Calculated properties

According to PBE, tetragonal magnesium zirconate (I4/mcm, no. 140) has an E$_f$ of -2.8 eV atom⁻¹.

According to AM05, hexagonal niobium phosphide (P$\bar{6}$m2, no. 187) has a cell volume per atom of 16 Å3/atom.

According to r2SCAN, trigonal CoAg$_2$Al (P3m1, no. 156) (remark: doubtful) has a highest spin magnetic moment among all atomic sites of 1.546 Bohr magnetons.

At the PBEsol level, cubic Li$_3$Cd (Fm$\bar{3}$m, no. 225) shows an elastic tensor component C$_{44}$ of 21.03 GPa and a Poisson's ratio (Voigt–Reuss–Hill average) of 0.331.